compound  case  method  remark  gas-phase electronic contribution to the activation free energy at 25 °C [kJ mol⁻¹]  solvation part of ΔG$_{act}$ (continuum model, T = 25 °C) [kJ mol⁻¹]  zero-point correction to the Gibbs free energy barrier at 25 °C [kJ mol⁻¹]  thermal enthalpy contribution to the Gibbs free energy of activation at 25 °C [kJ mol⁻¹]  ΔG‡ − ΔH‡ at 25 °C (entropic term, −TΔS‡) [kJ mol⁻¹]
HF$_2$⁻-induced splitting of TaO(OH)$_2$-OTaO(OH)$_2$ (Ta$_2$O$_5$ model cluster) at its Ta–O bond under aqueous conditions  4 additional explicit water molecules, 1 M etchant, pathway in which the metal first binds the incoming group  ωB97M-V/SMD//B3LYP-D4  this method missed its lab check; the metal has fewer neighbors than in many solids, so may react far more easily than its film; the metal may hold too few waters; ωB97M-V's barriers on metals are below measured ones; forms with a further bridge, which can be much lower, were left out  109.1  -44.9  -4.6  -1.6  2.1
aqueous-phase hydrolysis of the Hf-O linkage by H$_3$O⁺ in the HfF$_3$-OHf(OH)$_3$ cluster representing HfO$_2$  reactants plus 3 explicit H2O, etchant conc. 1 M, hydrolysis route  ωB97M-V/SMD//B3LYP-D4  this method missed its lab check; the metal has fewer neighbors than in many solids, so may react far more easily than its film; the metal may hold too few waters; ωB97M-V's barriers on metals are below measured ones; forms with a further bridge, which can be much lower, were left out  55.1  19.1  -3.6  -1.7  3.0